DFT results

With vdW-DF2, we obtain for a (001) film of MgZnO2 (about 9 Å thick ({100} on the underlying cubic axes)) an ionisation energy of 4.7 eV.

With revTPSS, we obtain for the (11-20) surface of Li4SSe (space group R-3m) (10.4 Å film) an ionisation energy of 5.3 eV.

Calculations on a (010) slab of GaAl2AsSb2 (space group Imm2) (19.1 Å film) with PBE0@PBE yield an ionisation energy of 5.5 eV.

Calculations on the (11-20) surface of NaLaOSe (space group R3m) (6.0 Å film) with HSE06@PBE yield an ionisation energy of 4.9 eV.